{"formula": "InGaZnO4 in a low-density amorphous state at 4.75 g/cm³", "case": "Ga atom (bonded to 4 O at 1.82 to 1.88 Å) (the 3rd highest in coupling of 3 such), no defects, quench #2", "xc": "HSE06 on r²SCAN geometries", "remark": "such values missed their lab check; a learned potential made the glass", "quadrupole coupling C_Q of ⁷¹Ga [MHz]": -9.3}